First-principles data

At the transition-state theory on optB88-vdW//r2SCAN+rVV10 level, dicobalt hexacarbonyl tert-butylacetylene adsorbed on a full inhibitor layer of aniline (bound by aniline → C6H6N* + ½ H2; 1.9 per nm²) on bare Ru(0001) (1.57 nm² cell, gas at 10 Pa) (remark: not checked against measurements; with estimated vibrations) shows a log10 of the equilibrium fractional coverage by the intact molecule, ignoring reactions (250 °C) of -3.5.
According to r2SCAN+rVV10, the reaction O-H* + MoO2Cl2 → O-MoO2Cl* + HCl at a full inhibitor layer of (dimethylamino)dimethyl(octyl)silane (bound by SiMe2(nOct)(NMe2) + H* → SiC10H23* + C2H7N; 2.8 per nm²), less one molecule per cell, on amorphous SiO2 with 4.1 OH per nm² (1.45 nm² cell) (remark: one patch of a glass that a learned potential made; the reference layer relaxed to a lower form; the slab has a lower form) has a Bader charge of the reacting Mo atom at the transition state of 2.57 e and a Bader charge of the reacting Cl atom at the transition state of -0.53 e.
According to transition-state theory on HSE06-D3(BJ)//r2SCAN+rVV10, the reaction O-H* + HfCpCl3 → O-HfCl3* + CpH (HfCpCl3 = trichloro(cyclopentadienyl)hafnium) at a full inhibitor layer of acetylacetone (enol) (bound by Hacac + OH* → C5H7O2* + H2O; 3.3 per nm²), less one molecule per cell, on amorphous HfO2 with 6.7 OH per 100 Å² of surface (A = 1.19 nm², P = 10 Pa) (remark: not checked against measurements; one patch of a glass that a learned potential made; with estimated vibrations) has a log10 of the net rate per site in s⁻¹, ignoring competing reactions (150 °C) of -11.6, a log10 of the net rate per site in s⁻¹, ignoring competing reactions (250 °C) of -9.7 and a log10 of the net rate per site in s⁻¹, ignoring competing reactions (350 °C) of -8.5.
According to transition-state theory on optB88-vdW//r2SCAN+rVV10, the reaction HfI4 → HfI3* + I* at a full inhibitor layer of bis(dimethylamino)dimethylsilane (bound by SiMe2(NMe2)2 → SiC4H12N* + C2H6N*; 1.3 per nm²) on clean W(110) surface (A = 1.48 nm², P = 10 Pa) (remark: not checked against measurements; from a constrained structure, not a true saddle; the inhibitors move aside, over an unknown barrier; the rate leaves out the wait in a deeper state, so may be far too fast; the top may be a constrained point on the way into the layer; with estimated vibrations) has a log10 of the net rate per site in s⁻¹, ignoring competing reactions (250 °C) of -10.1.
At the transition-state theory on rev-vdW-DF2//r2SCAN+rVV10 level, the reaction [C6H5N]H* + Si2Cl6 → [C6H5N]Si(SiCl3)Cl2* + HCl at a full inhibitor layer of aniline (bound by aniline → C6H6N* + ½ H2; 4.5 per nm²), less one molecule per cell, on TiN (100), bare (A = 1.78 nm², P = 10 Pa) (remark: not checked against measurements; from a constrained structure, not a true saddle; with estimated vibrations) shows a log10 of the net rate per site in s⁻¹, ignoring competing reactions (250 °C) of -12.1, a log10 of the net rate per site in s⁻¹, ignoring competing reactions (400 °C) of -9.7 and a log10 of the net rate per site in s⁻¹, ignoring competing reactions (550 °C) of -8.1.
At the transition-state theory on rev-vdW-DF2//r2SCAN+rVV10 level, the reaction HfCp(NMe2)3 → C11H22HfN3* + H* (by C-H scission; HfCp(NMe2)3 = (cyclopentadienyl)tris(dimethylamido)hafnium) at a full inhibitor layer of octylphosphonic acid (bound by OctPO3H2 → PC8H18O3* + ½ H2; 5.4 per nm²), less one molecule per cell, on clean Cu(111) surface (A = 1.48 nm², P = 10 Pa) (remark: not checked against measurements; a surface atom is drawn up, over an unknown barrier; from a constrained structure, not a true saddle; its electronic state is in doubt; the final products' energy is unknown; the reference layer relaxed to a lower form; with estimated vibrations) shows a log10 of the net rate per site in s⁻¹, ignoring competing reactions (150 °C) of -52.1, a log10 of the net rate per site in s⁻¹, ignoring competing reactions (250 °C) of -42.6 and a log10 of the net rate per site in s⁻¹, ignoring competing reactions (350 °C) of -36.2.